crystal & functional & remark & result \\
\hline
the reaction Ti(CH3CH(CH2)O)(CH3CH(CH3)O)* → Ti(CH3CH(CH3)O)* + CH3CH(CH2)O* on Si/Ti-terminated C54-TiSi2(131) (axes a < b < c) & rev-vdW-DF2 & the barrier may be too low, as DFT didn't follow the whole path & length of the breaking Ti-O bond in the transition state 3.86 Å; imaginary frequency of the transition state (magnitude, rigid slab) 96 cm⁻¹; Bader charge on the adsorbate in the transition state (net) -0.77 e; ZPE correction to E_a,fwd -0.02 eV \\
the reaction Ti(CH3CH(CH3)O)N* + H* → TiN* + CH3CH(CH3)OH* on N/Ti-terminated TiN(100) & rev-vdW-DF2 & the saddle is only one stage's, and another may be higher; DFT didn't follow the whole path & length of the breaking Ti-O bond in the transition state 3.58 Å; r(O···H) of the newly forming bond in the transition structure 0.97 Å; imaginary frequency of the transition state (magnitude, rigid slab) 85 cm⁻¹; Bader charge on the adsorbate in the transition state (net) -0.19 e; ZPE correction to E_a,fwd 0.13 eV \\